- Zn2SnSiAs4 [I-42m]: the study of doping limits (r²SCAN+rVV10, against HSE06's band edges) p-type doping limit above the valence-band top -0.30 eV, n-type doping limit below the conduction-band bottom -0.27 eV
- PbHf2GeO8 [I-42m]: the study of doping limits (r²SCAN, against HSE06's band edges) p-type doping limit above the valence-band top 1.34 eV, n-type doping limit below the conduction-band bottom -0.51 eV
- cubic Ru2ZrGe [Fm-3m]: the study of doping limits (r²SCAN, against HSE06's band edges) p-type doping limit above the valence-band top -1.73 eV, n-type doping limit below the conduction-band bottom 0.43 eV
- TlSbO3 [R-3]: the study of doping limits (r²SCAN+rVV10, against HSE06's band edges) p-type doping limit above the valence-band top 0.31 eV, n-type doping limit below the conduction-band bottom 0.28 eV